Calculated properties

With HSE06, we obtain for a neutral N vacancy (next to 3 Mo and 3 Ti) in HfTi2MoN4 (P-3m1) (32-atom cell, from the pure elements) (remark: doubtful: it includes the strain energy of another functional's geometry) a formation energy of 3.06 eV. With SevenNet-0 (machine-learned potential), we obtain for neutral V_Ir in Y₂IrNi₃ (R-3m) (24-atom supercell, referenced to the pure elements) a formation energy of 2.20 eV. With r2SCAN, we obtain for a (110) film of IrCu (about 8 Å thick ({110} on the underlying tetragonal axes), with Ni for the outermost Cu) (remark: doubtful) a work function φ of 5.18 eV. With PBEsol, we obtain for a neutral vanadium antisite on the Mo site in V₆MoFe (Pm-3) (32-atom supercell, referenced to the pure elements) a formation energy of -0.13 eV. Calculations on In_Al in Ag₂ZnAlTe₄ (I-4) (1 out of 4) with PBEsol yield a density of states within about 0.4 eV of the Fermi energy of 0.486 states/eV per atom. Calculations on the Mg₂NiCu (110) surface (Fm-3m) (6.5 Å thick) with LDA yield a work function φ of 3.83 eV. With LDA, we obtain for a (11-20) film of CoCu2Al (about 8 Å thick, with Sn for the outermost Al) a density of states within about 0.2 eV of the Fermi energy of 0.796 states/eV per atom, a near-EF spin polarization of -35.92 % and a maximum local spin moment of 1.406 Bohr magnetons. With LDA, we obtain for Pd substituting for W in WRh3 (P63/mmc) (1 in 6) (remark: doubtful: it includes the strain energy of another functional's geometry) an energy of substitution of 1.59 eV.